Simulation summary

Within ωB97M-V//ωB97X-D3(BJ), ion-pair production in the gas phase (e + Al(NH<sub>2</sub>)<sub>2</sub> → Al(NH<sub>2</sub>)⁺ + NH<sub>2</sub>⁻ + e) (remark: not checked against measurements) is found to have a thermochemical reaction threshold ΔE(0 K) of 10.28 eV.

Within r²SCAN-D4//ωB97X-D3(BJ), the process TaClBr<sub>3</sub>(g) + e⁻ → TaClBr<sub>2</sub>(g) + Br⁺(g) + 2e⁻ (remark: not checked against measurements; a ground state's spin is unsure) is found to have a thermochemical reaction threshold ΔE(0 K) of 15.72 eV.

the gas-phase dissociative ionization e⁻ + IrOI → IrI + O⁺ + 2 e⁻ was studied in PBE0-D3(BJ)//ωB97X-D3(BJ) (remark: not checked against measurements; a ground state's spin is unsure), where its thermochemical reaction threshold ΔE(0 K) equals 18.61 eV.

the gas-phase dissociative electron attachment e⁻ + PMe2Ph → PMePh + CH3⁻ was studied in r²SCAN-D4//ωB97X-D3(BJ) (remark: not checked against measurements), where its thermochemical reaction threshold ΔE(0 K) equals 2.77 eV.

the gas-phase ion-pair formation e⁻ + TiClBr → TiCl⁺ + Br⁻ + e⁻ was studied in ωB97M-V//ωB97X-D3(BJ) (remark: not checked against measurements), where its thermochemical reaction threshold ΔE(0 K) equals 7.97 eV.

Within PBE0-D3(BJ)//ωB97X-D3(BJ), the gas-phase dissociative electron attachment e⁻ + TaCl4(dmae) → TaCl3(dmae)⁻ + Cl (dmae: 2-dimethylaminoethoxo) (remark: not checked against measurements) is found to have a thermochemical reaction threshold ΔE(0 K) of 2.99 eV.

Within CCSD(T)//ωB97X-D3(BJ), the reaction WH<sub>2</sub>Cl<sub>3</sub>(g) + e⁻ → WHCl<sub>3</sub>(g) + H⁻(g) (remark: not checked against measurements; a structure keeps a stray imaginary mode) is found to have a thermochemical reaction threshold ΔE(0 K) of 1.48 eV.

the dissociative (e, 2e) ionisation of an isolated Ir(allyl) molecule into allyl⁺ and atomic iridium was studied in r²SCAN-D4//ωB97X-D3(BJ) (remark: not checked against measurements; includes a large, rough spin-orbit shift), where its thermochemical reaction threshold ΔE(0 K) equals 11.38 eV.